{"formula": "BaPt4Al", "sg": "F-43m", "xc": "HSE", "lowest optical-branch frequency at the BZ center (negative for an imaginary mode) [cm⁻¹]": -72.38}
{"formula": "AlB₄N₅", "sg": "I-4m2", "xc": "PET-MAD-S 1.6 (machine-learned potential)", "lowest optical-branch frequency at the BZ center (negative for an imaginary mode) [cm⁻¹]": 262.8, "κ_l,avg (300 K) [W m-1 K-1]": 272.7, "lattice thermal conductivity κ_⊥ (normal to c) at 300 K [W m-1 K-1]": 337.2, "mean κ_lat of the monoisotopic crystal at T = 300 K [W m-1 K-1]": 322.5}
{"formula": "Al₆P₅As", "sg": "P3m1", "xc": "GGA-PBEsol", "lowest optical-branch frequency at the BZ center (negative for an imaginary mode) [cm⁻¹]": 54.89, "κ_l,avg (300 K) [W m-1 K-1]": 44.55, "lattice thermal conductivity κ_⊥ (normal to c) at 300 K [W m-1 K-1]": 53.69, "mean κ_lat of the monoisotopic crystal at T = 300 K [W m-1 K-1]": 44.55, "average ε_∞": 8.510, "static refractive index n(0) averaged over directions": 2.917}
{"formula": "CuSn2", "sg": "Pnnm", "xc": "r²SCAN", "lowest optical-branch frequency at the BZ center (negative for an imaginary mode) [cm⁻¹]": 51.50}
{"formula": "ZrCl₃Br", "sg": "Pmn2₁", "xc": "rVV10", "lowest optical-branch frequency at the BZ center (negative for an imaginary mode) [cm⁻¹]": 35.10}
{"formula": "GeSi₆C", "sg": "R3m", "xc": "GGA-PBEsol", "lowest optical-branch frequency at the BZ center (negative for an imaginary mode) [cm⁻¹]": 82.72}
{"formula": "Sc₃Y₂GaN₆", "sg": "P-6m2", "xc": "PET-MAD-S 1.6+D3(BJ) (machine-learned potential)", "lowest optical-branch frequency at the BZ center (negative for an imaginary mode) [cm⁻¹]": 110.4}
{"formula": "chalcopyrite copper gallium ditelluride", "sg": "I-42d", "case": "+1% uniaxial strain along [100]", "xc": "HISS+SOC", "lowest optical-branch frequency at the BZ center (negative for an imaginary mode) [cm⁻¹]": 60.88}